DFT results

With SevenNet-l3i5 (machine-learned potential), we obtain for Sc3SnO2 [P63/mmc] (fixed Sc3SnN2 cell) a bulk modulus K of 128 GPa.
Calculations on RbCrSe2 [R-3m] (↑↓↑↓ spin order) with HSE06 yield a magnetic moment per atom of 0.00 Bohr magnetons per atom.
With HSE06, we obtain for Ta5W4Ru [P4/mmm] a near-Fermi-level density of states (DOS, window half-width ≈ 0.2 eV) of 0.431 states/eV per atom.
Calculations on FeCu2Au [R-3m] (fixed FePd2Au cell) with optPBE-vdW yield a near-Fermi-level density of states (DOS, window half-width ≈ 0.2 eV) of 0.715 states/eV per atom, an average Fermi velocity of 4.137 10⁵ m/s, a spin polarization around the Fermi energy of -54.37 % and a maximum spin magnetic moment on a single atom of 2.864 μ_B.
With PBEsol, we obtain for Na2LiWO3Br3 [R3] a calculated minimum direct band gap of 2.705 eV.
Calculations on Sc2CoAlO6 [R3] with PBEsol yield a direction-averaged hole mass mh (harmonic mean) of 3.717 m0.
Calculations on RbK2P [Pm-3m] with HSE06 (remark: doubtful: it includes the strain energy of another functional's geometry) yield a formation energy per atom of 0.04 eV atom⁻¹.
Calculations on ordered Mg0.5Cd0.25Hg0.25Se0.25Te0.75 [Pm] with AM05 yield a direction-averaged hole mass mh (harmonic mean) of 0.364 m0.
Calculations on Ag2GeS3 [Cc] with PBEsol yield an electron effective mass of 0.09 m0.
Calculations on ordered ScSe0.2S0.8 [R-3m] with PBEsol yield a mean atomic volume of 17.5 Å³ per atom.
With GW (G₀W₀@HSE06), we obtain for PbSn2Be2Te5 [I4mm] (remark: doubtful) a calculated minimum direct band gap of 0.402 eV.
With r²SCAN, we obtain for ZrGe [Pnma] (at 2 GPa) a unit cell dimension a of 7.062 Å, a b-axis lattice constant of 3.894 Å, a unit-cell edge length c of 5.387 Å, a ρ of 7.347 g/cm^3, an average nearest-neighbor distance ⟨dNN⟩ of 2.683 Å and a shortest bond length from Ge to its first coordination sphere of 2.631 Å.
Calculations on Fe7Ge [I4/mmm] with r²SCAN yield a formation energy per atom of -0.06 eV atom⁻¹.
Calculations on Zr2WTi2C5 [R3m] (ordered R3m structure with 25% unlike-atom pairs) with r²SCAN yield a ρ of 7.678 g/cm^3 and an average nearest-neighbor distance ⟨dNN⟩ of 2.219 Å.
Calculations on Ti3Co3RuAl [C2221] with PBEsol yield a mean atomic volume of 12.8 Å³ per atom.
With r²SCAN+D3(BJ), we obtain for LiF5 [I41/amd] (remark: doubtful) a direction-averaged hole mass mh (harmonic mean) of 0.746 m0.
With HSE06, we obtain for YBiO4 [I41/amd] (remark: doubtful: it includes the strain energy of another functional's geometry) a formation energy per atom of -1.90 eV atom⁻¹.
With vdW-DF-C09, we obtain for ordered TiS0.8Se1.2 [C2/m] (ordered C2/m structure with 23% unlike-atom pairs) a near-Fermi-level density of states (DOS, window half-width ≈ 0.4 eV) of 0.331 states/eV per atom.
With MACE-MPA-0 (machine-learned potential), we obtain for BaSr2ZnSb2O [I4mm] a formation energy per atom of -1.16 eV atom⁻¹.
Calculations on Y2ScAlO6 [C2/m] with PBEsol yield a calculated VBM–CBM gap of 4.25 eV.
Calculations on BaNiSe3 [P63/mmc] with LDA (remark: doubtful: it includes the strain energy of another functional's geometry) yield a formation energy per atom of -0.95 eV atom⁻¹.
Calculations on SbAs3Te6 [P21/m] (+2.4% (001) biaxial strain) with PBEsol (remark: doubtful: it relaxed to a cell whose proportions differ from the given one's by over 8%) yield an electron effective mass of 0.11 m0.
With r²SCAN, we obtain for Sr4Hf3O10 [I4/mmm] (+1% biaxial strain in the (110) plane) a direction-averaged hole mass mh (harmonic mean) of 1.388 m0, an E_strain of 2.433 meV per atom and an average in-plane stress (tensile positive) of 2.849 GPa.
Calculations on delafossite AgInO2 [R-3m] (-3% biaxial strain in the (11-20) plane, other dimensions held) with GAM yield an E_strain of 25.90 meV per atom and an average in-plane stress (tensile positive) of -9.139 GPa.
Calculations on Bi2SbS4 [Imma] (uniaxially strained by -2% along [100]) with r²SCAN yield a near-Fermi-level density of states (DOS, window half-width ≈ 0.4 eV) of 0.300 states/eV per atom.
Calculations on SnPtO4 [Cmmm] (+0.75% (100) biaxial strain) with r²SCAN yield a mean atomic volume of 11.6 Å³ per atom.
Calculations on CsInMo2O8 [P-3m1] with HSE06 yield a ρ of 3.798 g/cm^3, an average nearest-neighbor distance ⟨dNN⟩ of 1.911 Å, a unit cell dimension a of 5.878 Å, a unit-cell edge length c of 8.293 Å and a ⟨dNN⟩ (Cs site, 20-fold coordination) of 3.685 Å.
Calculations on Ag2Al [Cmmm] (+1% axial strain along [010] at fixed cross-section) with PBEsol yield a near-Fermi-level density of states (DOS, window half-width ≈ 0.2 eV) of 0.261 states/eV per atom.
With CAM-B3LYP, we obtain for Mg2MoInO6 [R3] (-1% (0001) biaxial strain) a magnetic moment per atom of 0.10 Bohr magnetons per atom.
With DD-RSH-CAM, we obtain for SrReF6 [R-3m] a calculated VBM–CBM gap of 7.78 eV.
With AM05, we obtain for CaY3Al8 [R3m] a near-Fermi-level density of states (DOS, window half-width ≈ 0.4 eV) of 0.544 states/eV per atom.
With HISS, we obtain for LaPt [P63/mmc] a bulk modulus K of 88 GPa.